Task: estimate the transition-state theory on r²SCAN+rVV10 (no better than guessing on published processes) result for the initial uptake of MoOCl4 with no inhibitor on NiAl(110) (bare) versus OH-terminated a-SiO₂ at 4.1 per nm² (P_prec = 10 Pa) (remark: this method missed its lab check on sticking probabilities; first steps on ideal surfaces, not a film's selectivity; one patch of a glass that a learned potential made; the slab has a lower form; this approach missed its lab check on selectivity; uptake on NiAl(110) may be too high).
Answer: log10 of the uptake rate ratio, NiAl(110) versus SiO₂, 250 °C 1.2, log10 of the uptake rate ratio, NiAl(110) versus SiO₂, 400 °C 1.8 and log10 of the uptake rate ratio, NiAl(110) versus SiO₂, 550 °C 2.3